Computed values

An H atom (neighbours Zn at 1.69 Å (which has 3 O), Zn at 1.69 Å (3 O); nearest O at 2.74 and 2.88 Å) at an O vacancy holding one H (charge -1; as H on metal; the missing O was bonded to 1 Ga and 3 Zn; nearest metals Zn at 2.0 Å, Ga at 2.2 Å, Zn at 2.5 Å, Zn at 2.5 Å and Zn at 2.7 Å) in low-density a-InGaZnO4 model with ρ = 5.53 g·cm⁻³ was studied in DFT-r2SCAN (remark: such values missed their lab check, which had only other elements; a learned potential made the glass; it may ionize in a larger cell; metals trap two of the electrons, and in HSE06 such forms are almost never as stable as charge +1), where its quadrupole coupling C_Q of ²H equals 0.066 MHz and its field-gradient asymmetry η equals 0.31.
Within LAK on r2SCAN geometries, an H atom (neighbours Ga at 1.66 Å (which has 3 O), Zn at 1.72 Å (3 O); nearest O at 2.72 and 2.77 Å) at an O vacancy holding one H (charge +1; as H on metal; the missing O was bonded to 1 In, 1 Ga and 1 Zn; nearest metals Ga at 1.6 Å, Zn at 2.0 Å, In at 2.4 Å, Zn at 3.5 Å and Zn at 3.7 Å) in amorphous mixed oxide of indium, gallium and zinc in the atomic proportions 2:1:2 (remark: such values missed their lab check, which had only other elements; a learned potential made the glass) is found to have a quadrupole coupling C_Q of ²H of 0.071 MHz and a field-gradient asymmetry η of 0.31.
Within HSE06 on r2SCAN geometries, an H atom (of a hydroxyl; nearest O at 0.966 and 2.49 Å; its O has Ga at 1.90 Å (which has 4 O), Zn at 1.99 Å (4 O)) at interstitial H (charge +1; as a hydroxyl; nearest metals Ga at 2.4 Å, Zn at 2.5 Å, Zn at 2.6 Å, Zn at 3.1 Å and Ga at 3.2 Å) in amorphous mixed oxide of indium, gallium and zinc in the atomic proportions 5:1:3 (remark: such values missed their lab check, which had only other elements; a learned potential made the glass; includes a lasting rearrangement of the glass) is found to have a quadrupole coupling C_Q of ²H of 0.299 MHz and a field-gradient asymmetry η of 0.06.
An H atom (neighbours In at 1.74 Å (which has 5 O), In at 2.14 Å (4 O); nearest O at 2.62 and 2.71 Å) at interstitial H (charge -1; as H on metal; nearest metals In at 1.7 Å, In at 2.1 Å, In at 3.1 Å, In at 3.5 Å and Ga at 4.0 Å) in amorphous In-Ga-Zn oxide (In:Ga:Zn = 3:1:1) was studied in LAK on r2SCAN geometries (remark: such values missed their lab check, which had only other elements; a learned potential made the glass; usually not the lowest form at this charge; includes a lasting rearrangement of the glass), where its quadrupole coupling C_Q of ²H equals 0.073 MHz and its field-gradient asymmetry η equals 0.19.
Within HSE06 on r2SCAN geometries, an H atom (neighbours In at 1.80 Å (which has 5 O), In at 1.83 Å (5 O); nearest O at 2.60 and 2.64 Å) at interstitial H (charge -1; as H on metal; nearest metals In at 1.8 Å, In at 1.8 Å, In at 3.2 Å, In at 3.3 Å and In at 3.5 Å) in amorphous mixed oxide of indium, gallium and zinc in the atomic proportions 10:1:1 (remark: such values missed their lab check, which had only other elements; a learned potential made the glass; usually not the lowest form at this charge; includes a lasting rearrangement of the glass) is found to have a quadrupole coupling C_Q of ²H of 0.098 MHz and a field-gradient asymmetry η of 0.04.
Within DFT-r2SCAN, an H atom (neighbours In at 1.81 Å (which has 4 O); nearest O at 2.62 and 2.73 Å) at interstitial H (charge -1; as H on metal; nearest metals In at 1.8 Å, Zn at 2.3 Å, Zn at 2.6 Å, Zn at 2.7 Å and In at 3.2 Å) in amorphous InZnO_x (In/Zn = 1/1) (remark: such values missed their lab check, which had only other elements; a learned potential made the glass; usually not the lowest form at this charge) is found to have a quadrupole coupling C_Q of ²H of 0.045 MHz and a field-gradient asymmetry η of 0.12.
An H atom (neighbours Ga at 1.60 Å (which has 3 O), In at 1.97 Å (5 O); nearest O at 2.50 and 2.67 Å) at an O vacancy holding two H (charge 0; as two H on metals; the missing O was bonded to 1 In and 2 Ga; nearest metals Ga at 1.8 Å, In at 2.1 Å, Ga at 2.9 Å, Ga at 3.0 Å and Ga at 3.3 Å) in amorphous InGaO_x (In/Ga = 1/1) was studied in DFT-r2SCAN (remark: such values missed their lab check, which had only other elements; a learned potential made the glass; includes a lasting rearrangement of the glass), where its quadrupole coupling C_Q of ²H equals 0.079 MHz and its field-gradient asymmetry η equals 0.26.
An H atom (of a hydroxyl; nearest O at 0.976 and 1.74 Å; its O has Zn at 1.94 Å (which has 4 O), In at 2.33 Å (4 O), In at 2.47 Å (7 O)) at interstitial H (charge -1; as a hydroxyl; nearest metals Zn at 2.4 Å, Zn at 2.5 Å, In at 2.6 Å, In at 2.6 Å and In at 2.8 Å) in amorphous InZnO_x (In/Zn = 1/2) was studied in HSE06 on r2SCAN geometries (remark: such values missed their lab check, which had only other elements; a learned potential made the glass; it may ionize in a larger cell; metals trap two of the electrons, and in HSE06 such forms are almost never as stable as charge +1; includes a lasting rearrangement of the glass), where its quadrupole coupling C_Q of ²H equals 0.248 MHz and its field-gradient asymmetry η equals 0.06.
Within HSE06 on r2SCAN geometries, an H atom (neighbours Zn at 1.78 Å (which has 4 O), In at 1.96 Å (5 O), In at 2.10 Å (5 O); nearest O at 2.61 and 2.68 Å) at an O vacancy holding one H (charge +1; as H on metal; the missing O was bonded to 2 In, 1 Ga and 1 Zn; nearest metals Zn at 1.8 Å, In at 2.0 Å, In at 2.1 Å, Ga at 2.8 Å and Ga at 3.5 Å) in amorphous mixed oxide of indium, gallium and zinc in the atomic proportions 3:1:2 (remark: such values missed their lab check, which had only other elements; a learned potential made the glass; the sign means little, as η is near 1) is found to have a quadrupole coupling C_Q of ²H of 0.041 MHz and a field-gradient asymmetry η of 1.
Within HSE06 on r2SCAN geometries, an H atom (of a hydroxyl; nearest O at 0.969 and 2.12 Å; its O has Zn at 2.07 Å (which has 4 O), In at 2.22 Å (5 O), In at 2.32 Å (6 O)) at interstitial H (charge -1; as a hydroxyl; nearest metals Zn at 2.4 Å, Zn at 2.5 Å, In at 2.8 Å, In at 2.9 Å and In at 2.9 Å) in amorphous In-Ga-Zn oxide (In:Ga:Zn = 2:2:1) (remark: such values missed their lab check, which had only other elements; a learned potential made the glass; metals trap two of the electrons, and in HSE06 such forms are almost never as stable as charge +1; includes a lasting rearrangement of the glass) is found to have a quadrupole coupling C_Q of ²H of 0.288 MHz and a field-gradient asymmetry η of 0.05.